Calculated properties

DFT (r2SCAN) predicts that InCdGaF6 in P312, No. 149 (+2.4% (0001) biaxial strain) has a lowest ω_opt(Γ) (< 0 if imaginary) of 52.06 1/cm, a mean electronic dielectric constant ε∞ of 2.676, a polarization-averaged long-wavelength refractive index of 1.636 and a refractive index difference ne − no of -0.012.
DFT (PBEsol) predicts that AlB3P3As in Pm, No. 6 has a lowest ω_opt(Γ) (< 0 if imaginary) of 74.54 1/cm.
DFT (r2SCAN) gives RbCO3 in R-3c, No. 167 (-3.6% (11-20) biaxial strain) a lowest ω_opt(Γ) (< 0 if imaginary) of -33.84 1/cm.
DFT (PBEsol) predicts that GeC2N4 in Pn-3m (on the lattice of SiC2N4) has a lowest ω_opt(Γ) (< 0 if imaginary) of -281.4 1/cm.
DFT (r2SCAN) gives BeMg3Se4 in I-42m, No. 121 (fixed BeMg3S4 cell) a lowest ω_opt(Γ) (< 0 if imaginary) of 63.94 1/cm, a mean electronic dielectric constant ε∞ of 4.694, a polarization-averaged long-wavelength refractive index of 2.167 and a refractive index difference ne − no of -0.004.
MACE-MPA-0 (machine-learned potential) gives Ti3Cu4 in I4/mmm, No. 139 (under uniaxial strain of -0.5% in the [001] direction) a lowest ω_opt(Γ) (< 0 if imaginary) of 107.6 1/cm.
DFT (PBEsol) predicts that Sn4GePb3 in Pmm2, No. 25 has a lowest ω_opt(Γ) (< 0 if imaginary) of 13.05 1/cm.
hybrid DFT (HSE06) gives ordered Ba0.8Sr0.2Te in R-3m, No. 166 (under uniaxial strain of +1.2% in the [0001] direction) a lowest ω_opt(Γ) (< 0 if imaginary) of 34.21 1/cm.
DFT (r2SCAN) predicts that CaIn2O4 (calcium indate) in Fd-3m, No. 227 (-3.6% biaxial strain in (001), no Poisson relaxation) has a lowest ω_opt(Γ) (< 0 if imaginary) of 80.95 1/cm.
PET-OMat-S+D3(BJ) (machine-learned potential) predicts that Li2MgH4 in I4/mmm, No. 139 has a lowest ω_opt(Γ) (< 0 if imaginary) of -313.5 1/cm.
PET-MAD-S 1.6 (machine-learned potential) predicts that CaPtAl in P4/nmm, No. 129 has a lowest ω_opt(Γ) (< 0 if imaginary) of 84.69 1/cm.
HSE06+D3 gives Be2Cl3I in Cm a lowest ω_opt(Γ) (< 0 if imaginary) of 39.44 1/cm.
DFT (LDA) predicts that cubic mercury telluride in F-43m, No. 216 (-3% (001) biaxial strain) has a lowest ω_opt(Γ) (< 0 if imaginary) of 118.4 1/cm.
HISS predicts that MgCoGe in P4/nmm, No. 129 (+0.75% (001) biaxial strain) has a lowest ω_opt(Γ) (< 0 if imaginary) of 157.9 1/cm.
hybrid DFT (HSE06) gives RuB2 (ruthenium diboride) in Pmmn, No. 59 (+0.5% (100) biaxial strain) a lowest ω_opt(Γ) (< 0 if imaginary) of 151.2 1/cm.
DFT (PBEsol) predicts that orthorhombic barium disilicide (under uniaxial strain of -2% in the [010] direction) has a lowest ω_opt(Γ) (< 0 if imaginary) of 54.66 1/cm.